Computed values

cubic iridium (Ir) (space group Fm-3m), tin as a solute on the (111) face, Sn dopant occupying a step-edge Ir lattice site, one dopant per 8.1 Å step length, non-reconstructed (332) vicinal slab, 12.5 Å terraces, close-packed B-step with a triangular microfacet
functional: PBEsol
vertical position with respect to the bulk-terminated step edge (positive upward): 0.21 Å
lateral distance from the unrelaxed step edge (positive towards the lower terrace): 0.01 Å
shortest Sn-Ir interatomic distance: 2.79 Å

cubic molybdenum (Mo) (space group Im-3m), platinum as a solute on the (110) face, unreconstructed vicinal (5 4 -1) surface, steps along [1-11], terrace width 11.5 Å, one Pt per 8.1 Å of step length, Pt substituting for a step-edge Mo atom
functional: PBEsol
vertical position with respect to the bulk-terminated step edge (positive upward): -0.18 Å
lateral distance from the unrelaxed step edge (positive towards the lower terrace): -0.13 Å
shortest Pt-Mo interatomic distance: 2.58 Å